Q: What does PBEsol give for neutral Te_S in rhombohedral Cd4SSeTe2 in R3m, #160 (periodic cell with 32 atoms)?
A: The theoretical gap between filled and empty levels is 0.097 eV.

Task: estimate the HSE06@PBE result for the (001) surface of ZrOS in P213 (8.5 Å film).
Answer: electron affinity 2.17 eV

Task: estimate the MACE-MPA-0 (machine-learned potential) result for the (110) surface of antifluorite lithium selenide (12.8 Å thick film).
Answer: surface energy 0.42 J/m2

Q: What does SCAN give for tetragonal intermetallic RuPt in P4/mmm, #123?
A: The density of states within about 0.4 eV of the Fermi level is 1.195 states/eV per atom, the Drude plasma energy (mean over directions) is 9.243 eV, the Drude plasma energy (in the basal plane) is 9.038 eV, the Drude plasma energy (along c) is 9.640 eV, the resistivity times mean free path, ρλ (mean over directions) is 3.748 10⁻¹⁶ Ω m² and the resistivity times mean free path, ρλ (in the basal plane) is 3.887 10⁻¹⁶ Ω m².

Q: What does HSEsol give for the (010) surface of brookite TiO2 in Pbca (4.6 Å film)?
A: The ionization energy is 9.26 eV.
As measured, TiO2 (anatase, I41/amd) has an ionisation energy of 7.3 eV (valence band maximum relative to vacuum).

Task: estimate the PBE result for rhombohedral Li4SSe in R-3m, #166.
Answer: lowest optical phonon at the zone centre (negative if imaginary) 111.3 cm⁻¹

Task: estimate the LDA result for YScAl2N4 in Pmm2.
Answer: mean electron mass 0.33 m_e

Q: What does PBEsol give for neutral V_Zn (site 2 of 4) in rhombohedral magnesium zinc oxide MgZn4O5 in R3m, #160 (periodic cell with 30 atoms)?
A: The mean outward shift of the defect site's first shell of neighbours is 0.222 Å and the largest shift of a host atom is 0.247 Å.

Task: estimate the PBE+D3(BJ) result for a sheet of SnPtS4 in P2/m (2 layers).
Answer: cleavage energy 0.44 J/m2

Q: What does PBE+D3 give for O_N (4-fold site) in rhombohedral CdSiN2 in R3m, #160 (1 out of 14)?
A: The theoretical gap between filled and empty levels is 0.000 eV.

Q: What does PBEsol give for NiAs-type NiBi in P63/mmc?
A: The density of states within about 0.4 eV of the Fermi level is 0.604 states/eV per atom.

Task: estimate the LDA result for In3Al3Sb2PAs3 in P31m (remark: doubtful: it includes the strain energy of another functional's geometry).
Answer: energy of mixing from InAlPAs and InAlSbAs in the P3m1 structure -10.08 meV/atom